DFT results

formula  case  method  remark  result
fcc Co (100) on tetragonal Ti5Si4 (001)  -  r²SCAN+rVV10  -  interfacial work of separation 3.80 J m⁻²; shortest film–substrate distance 2.26 angstrom; contact potential difference Φ(film) − Φ(substrate) 0.27 eV
a-AlLaO3/Si stack  -  r2SCAN meta-GGA  a learned potential made the glass; this method failed its lab check  density of the insulating layer 4.780 g/cm³; electronic dielectric constant of the gate insulator 3.421
orthorhombic MoO3 (100) on orthorhombic Na2PtO2 (001)  -  r²SCAN+rVV10 with HSE06 band edges  -  valence-band offset (film minus the substrate) -2.16 eV; conduction-band offset (film minus the substrate) -2.14 eV
crystalline MoTaC2/a-HfO2 stack  -  r2SCAN meta-GGA  a learned potential made the glass  separated-electrode WF 3.869 eV; unrelaxed work of separation 1.851 J m⁻²
HfGe2 on GaN(000-1)  -  r²SCAN with HSE06 band edges  this method failed its lab check  Φ_Bn 0.85 eV; Φ_Bp 2.31 eV
NiSi(100)/Si(111) contact with N dopant atoms on interfacial Si sites  at a coverage of 1.3 × 10¹⁴ atoms cm⁻²  r2SCAN meta-GGA  another sort of site lies lower; an idealized interface; this method failed its lab check  change in n-type Schottky barrier height (doped − undoped) 0.01 eV
monoclinic Ta6S (001) on orthorhombic Y3GaO6 (110)  -  r²SCAN+rVV10  -  shortest film–substrate distance 2.01 angstrom; interfacial dipole shift 1.43 eV
RhSc on amorphous HfO2  -  r2SCAN meta-GGA  a learned potential made the glass; this method failed a lab check: effective work function on HfO₂  gate electrode EWF 3.693 eV
cubic Fe (110) on cubic TiNiSn (110)  -  r²SCAN+rVV10  this method failed a lab check: work of separation  interfacial work of separation 4.23 J m⁻²
amorphous Si0.9Hf0.1O2 on 4H-SiC  -  dielectric-dependent PBE0  a learned potential made the glass  computed forbidden gap width of the dielectric 9.132 eV
orthorhombic ScSi (010)/orthorhombic InSbS3 (001) interface  -  r²SCAN+rVV10 with HSE06 band edges  this method failed a lab check: a barrier's change between two metals on one substrate  Φ_Bn -0.03 eV; Φ_Bp 2.18 eV
Ga0.6875Al0.3125N–Al0.9375In0.0625N heterointerface, coherently strained to (0001)-oriented GaN  -  HSE06 with spin–orbit coupling  -  conduction-band offset (second layer minus the first layer) 0.614 eV; computed energy gap of the first layer 3.795 eV; computed energy gap of the second layer 4.718 eV